First-principles data

Calculations on a N_O center in α-quartz SiO2 (P3_221) (charge 0, spin 1/2, about C1 symmetry, nucleus: O with 2 Si at 1.61 Å, 2.79 Å from the atom with the most spin) with r2SCAN on HSE06 geometries yield a nuclear quadrupole coupling constant of ¹⁷O of -5.08 MHz and a spin-up minus spin-down electron count in the atom's Voronoi cell of 0.002 electrons.
Calculations on Ru on Hf's site in monoclinic HfO2 (P21/c) (charge +1, spin 3/2, about C1 symmetry, nucleus: O with 1 Ru at 1.92 Å and 2 Hf at 2.21 to 2.23 Å, 1.92 Å from the atom with the most spin) with r2SCAN on HSE06 geometries yield a nuclear quadrupole coupling constant of ¹⁷O of -4.91 MHz and a spin-up minus spin-down electron count in the atom's Voronoi cell of 0.210 electrons.